Calculated properties

Within r²SCAN, the (001) surface of SrZr(PO4)2 (P-1) (ending in 2 O over P, from the bulk band edges) is found to have an electron affinity (EA) of 3.50 eV.